[LC-ωPBE-D3(BJ)/SMD//B3LYP-D4] Ge–O bond cleavage in GeF₃-OGe(OH)₃ (a cluster model of GeO₂) by H₂O₂ in aqueous solution with the reagent's O–O bond left intact, 3 additional explicit H₂O, etchant at 1 mol L⁻¹, associative reaction path (remark: this method missed its lab check; the change with temperature is unreliable): base-10 logarithm of the per-bond Eyring rate in s⁻¹ at 80 °C and an etchant concentration of 1 mol L⁻¹ = 6.7
[LC-ωPBE-D3(BJ)/SMD//B3LYP-D4] cleavage of the Si–N bond of the silicon nitride cluster model Si(OH)₃-NH₂ by H₃PO₄ in aqueous solution, 3 additional explicit H₂O, etchant at 1 mol L⁻¹, associative reaction path (remark: this method missed its lab check; the change with temperature is unreliable; ωB97M-V's Si-N barriers are far below those from measured etch rates): base-10 logarithm of the per-bond Eyring rate in s⁻¹ at 80 °C and an etchant concentration of 1 mol L⁻¹ = 8.1, base-10 logarithm of the per-bond Eyring rate in s⁻¹ at 160 °C and an etchant concentration of 1 mol L⁻¹ = 9.0
[r2SCAN-D4/SMD//B3LYP-D4] the aqueous oxidation of the Si-H bond of Si(GeH3)F2-H (a cluster model of SiGe) by peracetic acid, 3 further explicit waters, etchant at 1 mol/L, multistep oxidation (remark: this method missed its lab check; the change with temperature is unreliable): base-10 logarithm of the per-bond Eyring rate in s⁻¹ at 80 °C and an etchant concentration of 1 mol L⁻¹ = 7.8
[LC-ωPBE-D3(BJ)/SMD//B3LYP-D4] aqueous cleavage of the Si-O bond of Si(OH)2F-OSiH3 (a cluster model of SiO2) by water (helped by NH4⁺), 3 additional explicit H₂O, etchant at 1 mol L⁻¹, associative reaction path (remark: this method missed its lab check; the change with temperature is unreliable): base-10 logarithm of the per-bond Eyring rate in s⁻¹ at 80 °C and an etchant concentration of 1 mol L⁻¹ = 2.3
[r2SCAN-D4/SMD//B3LYP-D4] rupture of the Si–N linkage of Si(NH₂)₂(OH)–N(SiH₃)₂ (a molecular model of silicon nitride) on reaction with the F⁻ ion in water, 3 additional explicit H₂O, etchant at 1 mol L⁻¹, associative reaction path (remark: this method missed its lab check; the change with temperature is unreliable; ωB97M-V's Si-N barriers are far below those from measured etch rates): base-10 logarithm of the per-bond Eyring rate in s⁻¹ at 80 °C and an etchant concentration of 1 mol L⁻¹ = 0.1
[LC-ωPBE-D3(BJ)/SMD//B3LYP-D4] rupture of the Si–N linkage of Si(NHSiH₃)₂(OH)–NHSiH₃ (a molecular model of silicon nitride) on reaction with the F⁻ ion in water, 3 additional explicit H₂O, etchant at 1 mol L⁻¹, associative reaction path (remark: this method missed its lab check; the change with temperature is unreliable; ωB97M-V's Si-N barriers are far below those from measured etch rates): base-10 logarithm of the per-bond Eyring rate in s⁻¹ at 80 °C and an etchant concentration of 1 mol L⁻¹ = 0.0
[r2SCAN-D4/SMD//B3LYP-D4] H₃PO₄-promoted aqueous Si–Br hydrolysis in Si(SiH₃)₃–Br (a model cluster for Si after halogen etching), 3 additional explicit H₂O, etchant at 1 mol L⁻¹, associative reaction path (remark: this method missed its lab check; the change with temperature is unreliable; rough, as its top isn't a saddle): base-10 logarithm of the per-bond Eyring rate in s⁻¹ at 80 °C and an etchant concentration of 1 mol L⁻¹ = 5.1, base-10 logarithm of the per-bond Eyring rate in s⁻¹ at 160 °C and an etchant concentration of 1 mol L⁻¹ = 4.9
[LC-ωPBE-D3(BJ)/SMD//B3LYP-D4] cleavage of the Si–O bond by aqueous OH⁻ in the Si(OH)₂F-OSiH₃ cluster model of SiO₂, 3 additional explicit H₂O, etchant at 1 mol L⁻¹, associative reaction path (remark: this method missed its lab check; the change with temperature is unreliable): base-10 logarithm of the per-bond Eyring rate in s⁻¹ at 80 °C and an etchant concentration of 1 mol L⁻¹ = 4.5
[ωB97M-V/C-PCM//B3LYP-D4] aqueous cleavage of the B-O bond of B(OH)2-OPO(OH)2 (a cluster model of borophosphosilicate glass) by F⁻, 3 additional explicit H₂O, etchant at 1 mol L⁻¹, associative reaction path (remark: this method missed its lab check; the change with temperature is unreliable): base-10 logarithm of the per-bond Eyring rate in s⁻¹ at 80 °C and an etchant concentration of 1 mol L⁻¹ = 7.6
[LC-ωPBE-D3(BJ)/SMD//B3LYP-D4] hydrolytic ring opening of the silicon nitride model cluster Si(OH)₂NH(SiH₂NH)₂ at the Si–N bond of Si(OH)₂-NH with H₃PO₄ assistance in aqueous solution, 3 additional explicit H₂O, etchant at 1 mol L⁻¹, associative reaction path (remark: this method missed its lab check; the change with temperature is unreliable; ωB97M-V's Si-N barriers are far below those from measured etch rates): base-10 logarithm of the per-bond Eyring rate in s⁻¹ at 80 °C and an etchant concentration of 1 mol L⁻¹ = 5.6, base-10 logarithm of the per-bond Eyring rate in s⁻¹ at 160 °C and an etchant concentration of 1 mol L⁻¹ = 5.1
[ωB97M-V/C-PCM//B3LYP-D4] HF attack on a Ga(OH)₂(H₂O)-OGa(OH)₂(H₂O) cluster representing Ga₂O₃ with Ga–O bond rupture in aqueous medium, 3 additional explicit water molecules, 1 M etchant, pathway in which the metal first binds the incoming group (remark: this method missed its lab check; the change with temperature is unreliable; the metal has fewer neighbors than in many solids, so may react far more easily than its film; the metal may hold too few waters; ωB97M-V's barriers on metals are below measured ones; forms with a further bridge, which can be much lower, were left out): base-10 logarithm of the per-bond Eyring rate in s⁻¹ at 80 °C and an etchant concentration of 1 mol L⁻¹ = 7.4
[r2SCAN-D4/SMD//B3LYP-D4] the aqueous cleavage of the Si-Ge bond of Si(GeH3)(OH)2-GeH3 (a cluster model of SiGe) by OH⁻, 3 further explicit waters, etchant at 1 mol/L, associative path (remark: this method missed its lab check; the change with temperature is unreliable; ωB97M-V's barriers for Ge and SiGe are far above those from measured etch rates): base-10 logarithm of the per-bond Eyring rate in s⁻¹ at 80 °C and an etchant concentration of 1 mol L⁻¹ = 5.1
[r2SCAN-D4/SMD//B3LYP-D4] aqueous cleavage of the Si-N bond of Si(OH)3-NH2 (a cluster model of silicon nitride) by water (helped by acetic acid), 3 additional explicit H₂O, etchant at 1 mol L⁻¹, associative reaction path (remark: this method missed its lab check; the change with temperature is unreliable; ωB97M-V's Si-N barriers are far below those from measured etch rates): base-10 logarithm of the per-bond Eyring rate in s⁻¹ at 80 °C and an etchant concentration of 1 mol L⁻¹ = 10.3
[ωB97M-V/C-PCM//B3LYP-D4] aqueous oxidation of the Si-H bond of SiH(SiH3)2-H (a cluster model of silicon) by H2O2 with HCl, 3 extra waters included explicitly, relative to the preassociated etchant at 1 M, single-step oxidation path (remark: this method missed its lab check; the change with temperature is unreliable; probably too high, as this functional overestimates saddles with a long O-O bond): common logarithm of the transition-state theory (TST) rate per bond per second with 1 molar pre-associated etchant at 80 °C = -9.1
[PBE0-D3(BJ)/SMD//B3LYP-D4] Si–N bond cleavage by aqueous OH⁻ in the silicon nitride cluster model Si(OH)₃-NHSiH₃, 3 additional explicit H₂O, etchant at 1 mol L⁻¹, associative reaction path (remark: this method missed its lab check; the change with temperature is unreliable; ωB97M-V's Si-N barriers are far below those from measured etch rates): base-10 logarithm of the per-bond Eyring rate in s⁻¹ at 80 °C and an etchant concentration of 1 mol L⁻¹ = 3.7
[ωB97M-V/C-PCM//B3LYP-D4] aqueous cleavage of the Sn-O bond of Sn(OH)3-OGa(OH)2(H2O) (a cluster model of an oxide of In, Ga, Zn or Sn, such as IGZO or ITO) by acid hydrolysis with H3O⁺, hydrolytic pathway, 1 M etchant, 3 added explicit waters (remark: this method missed its lab check; the change with temperature is unreliable; the metal has fewer neighbors than in many solids, so may react far more easily than its film; the metal may hold too few waters; ωB97M-V's barriers on metals are below measured ones; forms with a further bridge, which can be much lower, were left out): base-10 logarithm of the per-bond Eyring rate in s⁻¹ at 80 °C and an etchant concentration of 1 mol L⁻¹ = 6.3, base-10 logarithm of the per-bond Eyring rate in s⁻¹ at 160 °C and an etchant concentration of 1 mol L⁻¹ = 7.5